Relaxed structures from a DFT study of Co on Al's site in InAl3As4 (P-43m)

They can include metastable forms and reference structures, such as a clean host or a free molecule. Learned potentials proposed many of the starting structures, and made any amorphous part.

A periodic cell (Al35As48CoIn12, atomic moments summing to 1.9 μB), relaxed in r2SCAN:
96
Lattice="5.7807 11.5614 5.7807 5.7807 5.7807 -11.5614 -5.7807 11.5614 -5.7807" pbc="T T T"
As 1.504 18.892 -15.751
Al 0.001 14.468 -14.45
Al 2.885 11.561 -14.447
Al 2.898 17.341 -14.434
Al 2.896 23.121 -14.443
As 4.268 13.071 -13.066
As 1.502 15.842 -13.053
In -0.008 11.587 -11.567
Al 2.884 14.453 -11.556
In -0.03 17.377 -11.591
Al 2.893 20.24 -11.575
In 5.778 23.14 -11.561
In 5.774 5.841 -11.506
Al 2.892 8.7 -11.527
In 5.745 11.56 -11.527
As -1.51 15.847 -10.06
As 4.281 15.832 -10.057
As 1.509 18.846 -10.067
As 4.281 21.619 -10.059
As 4.307 10.015 -10.003
As 1.493 13.076 -10.043
As 7.295 18.849 -10.038
As 7.286 24.637 -10.049
Co 5.775 8.672 -8.663
Al 2.891 11.55 -8.693
Al -2.896 11.572 -8.661
Al 5.787 14.446 -8.67
Al -0.011 14.471 -8.664
Al 2.891 17.339 -8.68
Al 8.678 17.339 -8.653
Al 0.011 20.227 -8.675
Al 5.784 20.24 -8.665
Al 2.89 23.117 -8.677
As 4.289 7.299 -7.366
As 7.297 9.993 -7.365
As 1.506 10.052 -7.295
As -1.525 13.084 -7.267
As 4.272 13.061 -7.3
As 1.509 15.839 -7.281
As 7.285 15.836 -7.28
As 4.267 18.855 -7.293
As 10.049 18.867 -7.272
As 1.504 21.622 -7.282
As 7.282 21.625 -7.273
As 4.262 24.644 -7.299
Al 2.885 2.897 -5.781
Al 2.906 8.645 -5.815
Al -2.898 8.683 -5.77
In 5.787 11.52 -5.841
In 0.001 11.567 -5.787
Al 2.897 14.448 -5.78
Al 8.669 14.448 -5.78
In 0.012 17.366 -5.78
In 5.78 17.354 -5.784
Al 2.893 20.24 -5.776
Al -2.904 14.48 -5.742
As 1.512 7.28 -4.287
As 4.29 10.036 -4.302
As -1.496 10.058 -4.276
As 7.281 13.039 -4.303
As 1.516 13.062 -4.277
As 4.278 15.839 -4.279
As 10.05 15.841 -4.279
As -1.481 15.854 -4.269
As 7.284 18.847 -4.267
As 1.513 18.865 -4.258
As 4.272 21.635 -4.274
Al 0 2.897 -2.879
Al 2.885 5.775 -2.883
Al 0.006 8.662 -2.89
Al 2.896 11.537 -2.906
Al 0.009 14.448 -2.887
Al 5.767 14.426 -2.907
Al 2.889 17.337 -2.883
Al 8.656 17.33 -2.877
Al 5.773 20.235 -2.894
Al 0.002 20.255 -2.873
As 1.492 4.287 -1.484
As 4.271 7.295 -1.509
As 1.508 10.048 -1.506
As -1.49 13.063 -1.5
As 4.259 13.058 -1.517
As 1.505 15.838 -1.497
As 7.262 15.815 -1.515
As -1.504 18.863 -1.511
As 4.262 18.86 -1.507
As 1.497 21.652 -1.475
Al 2.891 8.669 0.008
In 0.014 11.563 0.01
In 5.781 11.573 0.001
Al 2.891 14.447 0.005
In 5.772 17.342 -0.009
As 1.512 7.284 1.509
As 4.28 10.064 1.508
As 7.285 13.078 1.513
As 4.274 15.839 1.506

A periodic cell (Al35As48CoIn12, charge -2, atomic moments summing to 1.8 μB), relaxed in r2SCAN:
96
Lattice="5.7807 11.5614 5.7807 5.7807 5.7807 -11.5614 -5.7807 11.5614 -5.7807" pbc="T T T"
As 1.461 18.92 -15.738
Al 0.001 14.463 -14.45
Al 2.878 23.068 -14.401
As 1.495 15.853 -13.065
As 4.264 18.839 -13.072
In 0.009 11.566 -11.571
Al 2.874 14.452 -11.577
In -0.071 17.4 -11.623
Al 2.881 20.255 -11.574
In 5.772 23.128 -11.555
Al 2.895 8.694 -11.548
In 5.726 11.517 -11.528
As 1.503 13.072 -10.053
As -1.5 15.836 -10.058
As 4.283 15.816 -10.062
As 1.51 18.83 -10.07
As 4.254 10.009 -10.043
As 7.292 13.029 -10.047
As 7.29 18.828 -10.045
As 4.285 21.605 -10.05
Co 5.771 8.773 -8.699
Al 2.894 11.519 -8.712
Al -0.012 14.442 -8.678
Al 5.784 14.417 -8.671
Al 2.882 17.321 -8.686
Al 8.684 17.322 -8.656
Al 0.005 20.214 -8.689
Al 5.782 20.231 -8.673
Al 2.897 23.115 -8.674
Al 8.669 23.115 -8.668
Al 2.931 5.805 -8.62
As 4.328 7.373 -7.387
As 1.51 10.037 -7.283
As 7.287 9.976 -7.317
As 4.274 13.033 -7.295
As -1.51 13.061 -7.291
As 1.507 15.816 -7.285
As 7.283 15.817 -7.281
As 4.273 18.83 -7.301
As 10.05 18.838 -7.274
As 1.505 21.608 -7.287
As 7.278 21.604 -7.297
As 4.266 24.634 -7.287
Al 2.886 2.886 -5.765
In 0.009 5.776 -5.773
Al 2.929 8.603 -5.819
In -0.002 11.541 -5.793
In 5.842 11.507 -5.826
Al 2.899 14.416 -5.788
Al 8.688 14.453 -5.76
In -0.005 17.323 -5.78
In 5.791 17.34 -5.773
Al 2.895 20.215 -5.787
In -5.716 11.62 -5.723
Al -2.923 14.383 -5.734
As 1.521 7.272 -4.263
As -1.502 10.043 -4.277
As 4.287 10.04 -4.299
As 1.509 13.046 -4.27
As 7.288 13.06 -4.272
As -1.502 15.822 -4.278
As 4.279 15.816 -4.282
As 10.067 15.854 -4.277
As 1.509 18.837 -4.275
As 7.297 18.836 -4.27
As 4.286 21.605 -4.292
Al -0.003 2.877 -2.871
Al 2.875 5.74 -2.878
Al -0.002 8.65 -2.9
Al 2.898 11.521 -2.903
Al -2.922 11.579 -2.936
Al -0.006 14.434 -2.889
Al 5.791 14.438 -2.885
Al 2.89 17.317 -2.893
Al 0.01 20.226 -2.879
Al 5.793 20.22 -2.893
Al 2.902 23.098 -2.886
As 1.498 4.253 -1.475
As -1.51 7.287 -1.512
As 4.271 7.272 -1.517
As 1.504 10.032 -1.502
As 4.262 13.055 -1.517
As 1.499 15.827 -1.496
As 7.285 15.827 -1.501
As 4.273 18.831 -1.516
As -1.509 18.852 -1.512
As 1.501 21.616 -1.501
Al 2.883 8.635 0.007
In -0.007 11.558 -0.011
In 5.779 11.556 -0.001
Al 2.888 14.435 0.006
Al 2.898 20.227 -0.007
As 4.279 10.037 1.5
As 7.286 13.048 1.518
As 4.275 15.825 1.505
As 1.511 18.849 1.505

A periodic cell (Al35As48CoIn12, charge -1, atomic moments summing to 2.5 μB), relaxed in r2SCAN:
96
Lattice="5.7807 11.5614 5.7807 5.7807 5.7807 -11.5614 -5.7807 11.5614 -5.7807" pbc="T T T"
As 1.496 18.888 -15.791
Al 0.001 14.46 -14.45
Al 2.89 11.557 -14.447
Al 2.876 23.094 -14.429
As 4.271 13.067 -13.066
As 1.499 15.849 -13.065
In 0.005 11.573 -11.566
Al 2.882 14.455 -11.568
In -0.035 17.382 -11.596
Al 2.874 20.254 -11.579
In 5.774 23.136 -11.559
Al 2.907 8.694 -11.537
In 5.746 11.536 -11.528
As 1.512 13.069 -10.05
As 7.289 13.056 -10.051
As -1.499 15.843 -10.06
As 4.281 15.834 -10.063
As 1.508 18.847 -10.063
As 4.279 21.614 -10.06
As 4.3 10.01 -10.013
As 7.292 18.845 -10.047
Al 0.007 8.669 -8.67
Co 5.782 8.661 -8.669
Al 2.906 11.534 -8.694
Al -2.884 11.55 -8.667
Al 5.783 14.442 -8.671
Al 0.001 14.451 -8.677
Al 2.886 17.335 -8.681
Al 8.679 17.336 -8.66
Al 5.783 20.237 -8.67
Al 2.893 23.118 -8.675
Al 2.904 5.788 -8.646
As 4.28 7.33 -7.333
As 7.266 10.011 -7.327
As 1.506 10.055 -7.283
As -1.509 13.074 -7.294
As 4.271 13.06 -7.295
As 1.505 15.836 -7.285
As 7.284 15.834 -7.281
As 4.269 18.848 -7.297
As 10.051 18.852 -7.281
As 1.503 21.618 -7.285
As 7.286 21.614 -7.282
As 4.266 24.636 -7.291
Al 2.889 2.892 -5.772
In 0.003 5.786 -5.778
Al 2.903 8.646 -5.796
Al -2.887 8.673 -5.78
In 5.813 11.537 -5.817
In -0.001 11.563 -5.788
Al -2.904 14.428 -5.762
Al 2.895 14.441 -5.785
Al 8.68 14.456 -5.77
In -0.003 17.346 -5.781
In 5.786 17.353 -5.779
Al 2.893 20.23 -5.782
In -5.75 11.602 -5.749
As 1.511 7.285 -4.265
As -1.498 10.053 -4.276
As 4.282 10.056 -4.292
As 1.509 13.065 -4.272
As 7.287 13.064 -4.277
As -1.501 15.837 -4.28
As 4.279 15.834 -4.282
As 10.063 15.85 -4.277
As 1.51 18.85 -4.271
As 7.293 18.847 -4.27
As 4.283 21.617 -4.284
Al 0.002 2.889 -2.879
Al 2.883 5.764 -2.884
Al -0.001 8.663 -2.888
Al 5.782 8.668 -2.901
Al 2.893 11.544 -2.898
Al -2.904 11.57 -2.914
Al -0.003 14.449 -2.89
Al 5.784 14.446 -2.892
Al 2.891 17.331 -2.89
Al 0.004 20.235 -2.884
As 1.498 4.274 -1.488
As 4.269 7.289 -1.515
As 1.503 10.053 -1.501
As -1.514 13.071 -1.513
As 4.264 13.068 -1.515
As 1.5 15.838 -1.498
As 7.28 15.831 -1.503
As 4.27 18.848 -1.512
As -1.514 18.855 -1.514
As 1.501 21.623 -1.497
Al 2.885 8.661 0.005
In -0.004 11.573 -0.005
In 5.78 11.569 -0.001
Al 2.89 14.449 0.005
As 4.279 10.054 1.502
As 7.29 13.063 1.514
As 4.278 15.836 1.505
As 1.511 18.851 1.51

A periodic cell (Al35As48CoIn12, charge +1, atomic moments summing to 1.2 μB), relaxed in r2SCAN:
96
Lattice="5.7807 11.5614 5.7807 5.7807 5.7807 -11.5614 -5.7807 11.5614 -5.7807" pbc="T T T"
As 1.492 18.929 -15.744
Al 2.889 11.56 -14.443
Al -0.003 14.464 -14.448
Al 2.9 17.359 -14.422
As 4.281 13.054 -13.051
As 1.499 15.846 -13.055
As 4.265 24.625 -13.062
Al 2.871 8.687 -11.559
In -0.014 11.588 -11.566
Al 2.895 14.458 -11.558
In -0.007 17.404 -11.602
Al 2.914 20.222 -11.557
In 5.772 5.853 -11.514
In 5.778 11.541 -11.523
As 1.502 13.077 -10.052
As 4.29 15.841 -10.063
As -1.511 15.864 -10.079
As 1.511 18.849 -10.055
As 4.285 21.625 -10.059
As 4.301 9.962 -9.984
As 7.293 13.059 -10.042
As 7.295 24.645 -10.04
Co 5.783 8.681 -8.676
Al -2.9 11.575 -8.665
Al 2.885 11.553 -8.681
Al -0.001 14.482 -8.674
Al 5.785 14.454 -8.672
Al 2.9 17.339 -8.677
Al 8.67 17.345 -8.663
Al 0.01 20.238 -8.674
Al 5.782 20.238 -8.669
Al 2.891 23.116 -8.676
As 4.305 7.368 -7.366
As 7.271 9.945 -7.345
As 1.488 10.066 -7.296
As -1.52 13.085 -7.281
As 4.276 13.062 -7.303
As 1.511 15.847 -7.283
As 7.28 15.845 -7.28
As 4.259 18.867 -7.296
As 10.05 18.87 -7.283
As 1.502 21.626 -7.284
As 7.272 21.633 -7.28
As 4.257 24.649 -7.298
Al -2.896 8.688 -5.765
Al 2.888 8.705 -5.798
In 5.779 11.526 -5.834
In -0.001 11.586 -5.779
Al -2.885 14.488 -5.766
Al 2.894 14.45 -5.785
Al 8.664 14.454 -5.786
In 0.017 17.372 -5.78
In 5.763 17.357 -5.796
Al 2.886 20.248 -5.774
As 1.512 7.286 -4.296
As -1.502 10.074 -4.273
As 4.288 10.056 -4.285
As 7.287 13.042 -4.301
As 1.52 13.069 -4.274
As -1.474 15.844 -4.275
As 4.275 15.844 -4.288
As 10.058 15.849 -4.282
As 1.512 18.869 -4.255
As 7.265 18.866 -4.281
As 4.268 21.641 -4.276
Al 0 2.902 -2.891
Al 2.894 5.797 -2.894
Al 0.011 8.678 -2.887
Al 2.899 11.561 -2.892
Al 5.778 14.449 -2.916
Al 0.024 14.457 -2.883
Al -2.886 17.318 -2.897
Al 2.89 17.342 -2.887
Al 8.664 17.366 -2.92
Al -0.008 20.25 -2.873
Al 5.757 20.244 -2.891
As 1.498 4.287 -1.496
As 4.279 7.295 -1.512
As 1.521 10.05 -1.502
As -1.478 13.074 -1.5
As 4.276 13.078 -1.514
As 1.512 15.847 -1.494
As 7.283 15.853 -1.521
As 4.255 18.864 -1.505
As 1.493 21.656 -1.467
Al 2.902 8.668 0.005
In 0.026 11.565 0.005
In 5.779 11.573 -0.002
Al 2.896 14.456 0.003
Al 8.661 14.466 -0.009
In 0.01 17.359 0.008
In 5.764 17.351 -0.009
As 4.277 10.066 1.512
As 1.517 13.077 1.516
As 7.284 13.08 1.508
As 4.275 15.844 1.507

A periodic cell (Al17As24CoIn6, charge +2, net moment 2 μB), relaxed in HSE06:
48
Lattice="-5.7807 -5.7807 5.7807 -5.7807 5.7807 5.7807 -5.7807 0 -11.5614" pbc="T T T"
As -7.311 -1.488 -10.026
As -7.391 1.627 -7.372
As -10.066 -1.513 -7.268
As -10.123 4.342 -7.208
In -5.696 0.091 -5.874
Al -8.6 -2.842 -5.813
In -11.558 -0.088 -5.712
Al -8.745 2.941 -5.744
As -7.224 -1.435 -4.356
As -10.092 1.488 -4.273
As -9.964 -4.149 -4.177
As -13.163 -1.606 -4.148
Al -8.616 0.029 -2.965
Co -11.565 -2.922 -2.888
Al -2.89 -0.012 -2.89
Al -11.564 2.908 -2.889
Al -5.775 2.883 -2.889
Al -14.51 0.029 -2.817
As -9.963 -1.61 -1.628
As -7.208 -4.281 -1.512
As -4.265 -1.526 -1.52
As -13.039 1.491 -1.504
As -7.288 1.498 -1.521
As -10.032 4.291 -1.536
In -11.566 -0.088 -0.075
Al -8.594 -2.941 -0.005
In -5.793 -0.024 -0.031
Al -8.665 2.883 -0.012
As -10.041 1.44 1.447
As -10.035 -4.25 1.494
As -13.059 -1.51 1.489
As -7.28 -1.505 1.492
As -4.356 1.499 1.513
As -7.293 4.259 1.518
Al -11.528 2.889 2.83
Al -5.791 -2.895 2.885
Al -14.38 0.008 2.924
Al -8.674 -0.034 2.89
Al -2.963 0.008 2.856
Al -5.822 2.889 2.951
As -7.31 -4.244 4.289
As -10.064 -1.511 4.285
As -7.305 1.438 4.336
Al -8.748 -2.936 5.79
In -11.546 -0.023 5.805
Al -8.679 2.882 5.794
In -5.868 -5.693 5.865
As -10.058 1.5 7.303

A periodic cell (Al17As24CoIn6, charge +1, net moment 1 μB), relaxed in HSE06:
48
Lattice="-5.7807 -5.7807 5.7807 -5.7807 5.7807 5.7807 -5.7807 0 -11.5614" pbc="T T T"
As -7.302 -1.491 -10.035
As -10.063 -1.519 -7.268
As -7.353 1.576 -7.341
As -10.108 4.317 -7.231
In -5.726 0.065 -5.862
Al -8.617 -2.873 -5.798
Al -8.721 2.908 -5.767
In -11.609 -5.715 -5.713
In -11.565 -0.074 -5.726
As -7.229 -1.461 -4.339
As -10.08 1.484 -4.275
As -9.992 -4.202 -4.221
As -13.137 -1.574 -4.2
Co -11.562 -2.9 -2.893
Al -8.628 0.007 -2.943
Al -2.887 -0.008 -2.893
Al -11.562 2.897 -2.892
Al -5.771 2.879 -2.905
As -9.982 -1.576 -1.585
As -7.224 -4.291 -1.512
As -4.265 -1.523 -1.518
As -13.046 1.486 -1.511
As -7.281 1.498 -1.525
As -10.035 4.287 -1.536
In -11.554 -0.073 -0.068
Al -8.61 -2.923 -0.014
In -5.791 -0.021 -0.028
Al -8.666 2.883 -0.018
As -10.034 -4.265 1.483
As -13.056 -1.516 1.48
As -7.276 -1.508 1.496
As -10.044 1.456 1.455
As -4.335 1.489 1.507
As -7.29 4.263 1.507
Al -11.534 2.883 2.845
Al -5.79 -2.899 2.894
Al -14.397 0.006 2.893
Al -8.671 -0.024 2.887
Al -2.94 0.005 2.878
Al -5.809 2.885 2.928
As -7.304 -4.26 4.293
As -10.062 -1.515 4.273
As -7.293 1.455 4.318
Al -8.728 -2.919 5.791
In -11.542 -0.021 5.794
Al -8.672 2.883 5.791
As -10.059 1.501 7.298
Al -8.711 0.008 8.711

A periodic cell (Al17As24CoIn6, net moment 2 μB), relaxed in HSE06 with forces of up to 0.11 eV/Å left:
48
Lattice="-5.7807 -5.7807 5.7807 -5.7807 5.7807 5.7807 -5.7807 0 -11.5614" pbc="T T T"
As -7.28 -1.475 -10.047
As -10.034 -1.499 -7.281
As -7.328 1.578 -7.285
In -11.558 -5.727 -5.751
Al -8.631 -2.904 -5.809
In -5.77 0.052 -5.818
Al -8.717 2.898 -5.751
In -11.569 -0.064 -5.748
As -10.032 -4.204 -4.276
As -7.266 -1.487 -4.308
As -10.08 1.474 -4.261
Co -11.561 -2.894 -2.889
Al -14.455 -0.031 -2.876
Al -8.676 -0.033 -2.89
Al -2.891 -0.004 -2.892
Al -11.562 2.896 -2.892
Al -5.799 2.887 -2.899
As -7.267 -4.266 -1.497
As -10.035 -1.576 -1.506
As -4.271 -1.51 -1.5
As -13.037 1.476 -1.519
As -7.3 1.494 -1.513
As -10.057 4.303 -1.522
Al -8.641 -2.886 0.023
In -11.542 -0.056 -0.029
In -5.792 -0.008 -0.011
Al -8.681 2.896 -0.014
As -10.053 -4.27 1.507
As -13.08 -1.496 1.504
As -7.268 -1.502 1.522
As -10.061 1.489 1.482
As -4.306 1.508 1.489
As -7.287 4.271 1.501
Al -5.764 -2.89 2.9
Al -14.446 0.043 2.881
Al -8.674 0.001 2.89
Al -2.901 0.04 2.882
Al -11.551 2.894 2.876
Al -5.8 2.881 2.906
As -7.286 -4.274 4.272
As -10.073 -1.505 4.262
As -7.289 1.479 4.312
As -4.313 4.286 4.301
Al -8.704 -2.899 5.755
In -11.555 -0.002 5.782
Al -8.667 2.895 5.802
As -7.327 -1.58 7.298
As -10.046 1.489 7.299

A periodic cell (Al17As24CoIn6, charge -1, net moment 3 μB), relaxed in HSE06:
48
Lattice="-5.7807 -5.7807 5.7807 -5.7807 5.7807 5.7807 -5.7807 0 -11.5614" pbc="T T T"
As -7.288 -1.493 -10.052
Al -8.673 0.005 -8.638
As -10.061 -1.514 -7.267
As -7.291 1.522 -7.305
Al -8.673 -2.923 -5.769
In -5.814 0.013 -5.805
Al -8.673 2.858 -5.79
As -10.057 -4.257 -4.252
As -13.073 -1.526 -4.253
As -7.29 -1.505 -4.276
As -10.064 1.495 -4.27
Co -11.566 -2.892 -2.89
Al -5.79 -2.889 -2.892
Al -8.678 -0.007 -2.87
Al -2.892 0.009 -2.891
Al -11.564 2.887 -2.891
As -7.291 -4.279 -1.505
As -10.051 -1.53 -1.53
As -4.275 -1.506 -1.505
As -13.062 1.496 -1.509
As -7.28 1.517 -1.507
As -10.056 4.285 -1.511
Al -8.675 -2.865 -0.01
In -17.308 0.014 0.022
In -11.532 -0.027 -0.03
In -5.785 0.001 0.001
Al -8.679 2.895 -0.004
As -10.053 -4.28 1.488
As -13.064 -1.512 1.486
As -7.284 -1.504 1.518
As -10.065 1.508 1.503
As -4.276 1.501 1.505
As -7.287 4.277 1.505
Al -11.56 -2.891 2.87
Al -5.786 -2.891 2.911
Al -14.453 0.005 2.856
Al -8.674 0.011 2.89
Al -5.776 2.892 2.893
As -7.292 -4.281 4.293
As -10.06 -1.507 4.264
As -7.283 1.508 4.279
As -4.274 4.275 4.276
Al -8.669 -2.867 5.794
In -11.559 0.001 5.775
In -5.809 -0.026 5.806
Al -8.667 2.894 5.788
As -10.066 1.515 7.289
Al -8.666 -0.007 8.651

A periodic cell (Al17As24CoIn6, charge -2, net moment 2 μB), relaxed in HSE06 with forces of up to 0.11 eV/Å left:
48
Lattice="-5.7807 -5.7807 5.7807 -5.7807 5.7807 5.7807 -5.7807 0 -11.5614" pbc="T T T"
As -7.282 -1.489 -10.044
Al -8.651 0.021 -8.605
As -7.231 1.562 -7.364
As -10.053 4.265 -7.284
As -10.04 -1.523 -7.249
In -5.85 0.023 -5.827
Al -8.656 2.805 -5.823
Al -8.689 -2.974 -5.736
As -7.291 -1.516 -4.275
As -10.06 1.475 -4.267
As -10.112 -4.218 -4.194
Al -5.795 -2.888 -2.888
Co -11.567 -2.768 -2.896
Al -2.892 0.01 -2.891
Al -11.564 2.871 -2.89
Al -8.677 -0.027 -2.846
As -7.298 -4.28 -1.506
As -10.025 -1.55 -1.512
As -4.274 -1.507 -1.5
As -13.066 1.476 -1.511
As -7.271 1.524 -1.509
As -10.061 4.289 -1.517
Al -8.666 -2.857 0.004
In -17.272 0.026 0.046
In -11.517 -0.049 -0.041
In -5.786 0.002 0.01
Al -8.687 2.899 -0.013
As -10.057 -4.291 1.483
As -13.084 -1.521 1.465
As -7.273 -1.505 1.542
As -10.068 1.513 1.503
As -4.269 1.5 1.506
As -7.288 4.274 1.5
Al -11.57 -2.885 2.844
Al -14.474 0.019 2.824
Al -5.778 -2.884 2.936
Al -8.675 0.02 2.892
Al -5.77 2.893 2.89
As -10.074 -1.509 4.242
As -7.289 -4.292 4.299
As -7.279 1.515 4.278
Al -8.679 -2.858 5.779
In -11.557 0.004 5.768
In -5.822 -0.046 5.815
Al -8.659 2.899 5.798
As -7.322 -1.54 7.286
As -10.075 1.523 7.293
Al -8.669 -0.025 8.629

A periodic cell (Al17As24CoIn6, charge +4, net moment 2 μB), relaxed in HSE06:
48
Lattice="-5.7807 -5.7807 5.7807 -5.7807 5.7807 5.7807 -5.7807 0 -11.5614" pbc="T T T"
As -7.287 -1.481 -10.039
As -7.364 1.604 -7.354
As -10.058 -1.503 -7.239
In -5.704 0.092 -5.868
Al -8.603 -2.853 -5.789
Al -8.737 2.916 -5.766
In -11.597 -5.705 -5.707
In -11.576 -0.074 -5.718
As -7.217 -1.423 -4.338
As -10.089 1.496 -4.273
As -9.961 -4.165 -4.176
As -13.154 -1.608 -4.185
Al -8.647 -0.004 -2.957
Co -11.572 -2.914 -2.901
Al -2.868 -0.012 -2.901
Al -11.561 2.896 -2.886
Al -5.783 2.877 -2.893
As -10.016 -1.579 -1.611
As -7.236 -4.249 -1.537
As -4.25 -1.524 -1.516
As -13.062 1.502 -1.52
As -7.32 1.498 -1.507
As -10.041 4.285 -1.519
Al -8.621 -2.897 -0.052
In -11.585 -0.072 -0.06
In -5.76 -0.019 -0.074
Al -8.685 2.885 0
As -10.011 -4.226 1.517
As -13.061 -1.529 1.483
As -10.054 1.454 1.451
As -7.301 4.258 1.512
As -7.306 -1.519 1.552
As -4.334 1.5 1.555
Al -11.528 2.894 2.816
Al -5.724 -2.888 2.907
Al -14.397 -0.043 2.911
Al -8.704 -0.009 2.909
Al -2.918 -0.034 2.889
Al -5.835 2.884 2.953
As -7.299 -4.234 4.267
As -10.09 -1.509 4.285
As -7.314 1.452 4.333
As -4.338 4.328 4.33
Al -8.732 -2.926 5.758
In -11.56 -0.032 5.816
Al -8.652 2.888 5.803
As -10.053 1.517 7.283
Al -8.719 -0.008 8.715

A periodic cell (Al17As24CoIn6, charge -4), relaxed in HSE06:
48
Lattice="-5.7807 -5.7807 5.7807 -5.7807 5.7807 5.7807 -5.7807 0 -11.5614" pbc="T T T"
As -7.263 -1.476 -10.053
Al -8.618 0.029 -8.573
As -7.159 1.619 -7.434
As -10.037 -1.538 -7.252
Al -8.613 2.764 -5.862
In -5.915 0.02 -5.84
Al -8.716 -3.014 -5.72
As -7.327 -1.542 -4.254
As -10.051 1.464 -4.287
As -12.944 -1.665 -4.154
As -10.162 -4.168 -4.149
Co -11.55 -2.913 -2.902
Al -5.813 -2.892 -2.884
Al -2.886 0.024 -2.899
Al -11.553 2.844 -2.899
Al -8.745 -0.067 -2.82
As -10.157 -1.667 -1.643
As -7.32 -4.284 -1.511
As -15.781 -1.542 -1.546
As -4.278 -1.494 -1.506
As -13.054 1.465 -1.511
As -7.288 1.527 -1.517
As -10.065 4.303 -1.522
In -11.471 -0.09 -0.087
Al -8.73 -2.82 -0.05
In -17.193 0.017 0.038
In -5.783 0.029 0.01
Al -8.692 2.915 -0.015
As -13.068 -1.539 1.448
As -10.067 -4.301 1.461
As -7.282 -1.497 1.526
As -10.078 1.528 1.507
As -4.228 1.499 1.495
As -7.273 4.285 1.494
Al -11.558 -2.883 2.842
Al -14.489 0.024 2.775
Al -5.773 -2.885 2.925
Al -8.664 0.052 2.886
Al -5.738 2.887 2.871
As -10.047 -1.498 4.245
As -7.264 -4.305 4.303
As -7.25 1.529 4.266
Al -8.593 -2.82 5.815
In -5.849 -0.094 5.847
In -11.548 0.026 5.755
Al -8.638 2.916 5.785
As -10.045 1.525 7.282
Al -8.581 -0.064 8.582

A periodic cell (Al17As24CoIn6, charge -4), relaxed in HSE06:
48
Lattice="-5.7807 -5.7807 5.7807 -5.7807 5.7807 5.7807 -5.7807 0 -11.5614" pbc="T T T"
As -7.274 -1.479 -10.047
Al -8.664 0.015 -8.611
As -10.055 -1.521 -7.261
As -7.285 1.55 -7.318
Al -8.637 -2.942 -5.789
In -5.841 0.028 -5.824
Al -8.675 2.827 -5.797
As -9.993 -4.279 -4.297
As -7.279 -1.51 -4.269
As -10.067 1.485 -4.272
As -13.042 -1.566 -4.216
Co -11.534 -3.008 -2.961
Al -2.882 0.017 -2.894
Al -11.548 2.88 -2.901
Al -5.773 2.874 -2.919
Al -8.703 -0.036 -2.848
As -10.097 -1.584 -1.579
As -7.292 -4.278 -1.507
As -4.267 -1.505 -1.508
As -13.033 1.49 -1.528
As -7.279 1.501 -1.515
As -10.054 4.299 -1.517
In -11.502 -0.057 -0.058
Al -8.694 -2.838 -0.031
In -17.278 0.015 0.017
In -5.779 -0.001 0.001
Al -8.674 2.895 -0.016
As -10.049 -4.289 1.476
As -13.051 -1.531 1.473
As -7.279 -1.509 1.518
As -10.06 1.502 1.488
As -4.257 1.498 1.496
As -7.279 4.281 1.498
Al -14.431 -0.006 2.833
Al -5.778 -2.891 2.908
Al -8.665 0.019 2.887
Al -11.56 2.879 2.888
Al -5.771 2.876 2.876
As -10.058 -1.512 4.248
As -7.279 -4.279 4.296
As -7.269 1.506 4.284
As -4.269 4.261 4.255
Al -8.648 -2.836 5.799
In -5.831 -0.057 5.829
In -11.548 0.004 5.763
Al -8.654 2.897 5.791
As -10.059 1.511 7.288
Al -8.64 -0.022 8.625

A periodic cell (Al17As24CoIn6, charge -3, net moment 1 μB), relaxed in HSE06:
48
Lattice="-5.7807 -5.7807 5.7807 -5.7807 5.7807 5.7807 -5.7807 0 -11.5614" pbc="T T T"
As -7.27 -1.469 -10.047
Al -8.686 0.018 -8.624
As -10.057 -1.523 -7.26
As -7.315 1.524 -7.298
Al -8.657 -2.962 -5.777
In -5.836 0.036 -5.807
Al -8.681 2.816 -5.789
As -10.023 -4.262 -4.273
As -7.291 -1.507 -4.277
As -10.074 1.48 -4.262
As -13.022 -1.567 -4.217
Co -11.559 -3.019 -2.903
Al -5.8 -2.885 -2.897
Al -2.89 -0.003 -2.892
Al -11.561 2.865 -2.894
Al -8.694 -0.027 -2.836
As -10.095 -1.573 -1.576
As -7.286 -4.278 -1.491
As -15.824 -1.511 -1.514
As -4.275 -1.509 -1.508
As -13.048 1.481 -1.522
As -7.279 1.519 -1.502
As -10.066 4.309 -1.523
In -11.501 -0.048 -0.053
Al -8.7 -2.823 -0.032
In -17.281 0.033 0.011
In -5.789 -0.019 0.001
Al -8.692 2.919 -0.019
As -10.048 -4.279 1.485
As -13.06 -1.519 1.468
As -7.282 -1.508 1.525
As -10.064 1.514 1.498
As -4.273 1.502 1.484
As -7.286 4.276 1.504
Al -14.432 0.016 2.837
Al -11.568 -2.885 2.857
Al -5.774 -2.885 2.916
Al -8.671 0.005 2.889
Al -5.761 2.896 2.889
As -7.292 -4.279 4.291
As -10.06 -1.512 4.252
As -7.276 1.516 4.277
Al -8.639 -2.823 5.808
In -11.552 -0.019 5.771
In -5.832 -0.047 5.819
Al -8.647 2.919 5.796
As -10.061 1.518 7.277
Al -8.644 -0.026 8.609
